DFT (LDA) predicts that IrAgNi₂Al₄ [R3̄m, rhombohedral] has a computed band gap of 0.00 eV. v2-sregTM predicts that Ir₃PtMn [R3m, rhombohedral] (P = 2.5 GPa) has a computed band gap of 0.00 eV. As measured, unstrained SrTiO3 (Pm-3m) has a band gap of 3.2 eV (bulk). hybrid DFT (HSE06) predicts that cubic strontium titanium oxide [Pm3̄m, cubic] (-1.2% biaxial strain parallel to (111)) has a computed band gap of 3.35 eV. MS2 gives InGa₃AsBi₃ [Amm2, orthorhombic] (in the InGa₃AsSb₃ lattice) a computed band gap of 0.00 eV.